Simulation summary

With DFT-r2SCAN, we obtain for a thin (110)-oriented layer of Ta-W compound Ta2W (≈9-Å-thick layer, film plane {611} in the underlying cubic frame, outermost W exchanged for Nb) a density of states within about 0.2 eV of the Fermi level of 0.930 states/eV per atom.
With MVS, we obtain for lanthanum indium oxide (La4In2O) in I4/mmm a density of states within about 0.2 eV of the Fermi level of 0.585 states/eV per atom.
Calculations on a Ni(311) slab in Fm-3m (film thickness 11.5 Å) with DFT-PBEsol yield a density of states within about 0.2 eV of the Fermi level of 1.698 states/eV per atom, a spin polarisation near the Fermi level of -79.64 % and a largest spin moment on one atom of 0.742 μB.
With DFT-PBEsol, we obtain for the (001) surface of NaRhF6 in Fm-3m (12.5 Å film) a density of states within about 0.2 eV of the Fermi level of 0.948 states/eV per atom, a spin polarisation near the Fermi level of -99.99 % and a largest spin moment on one atom of 1.031 μB.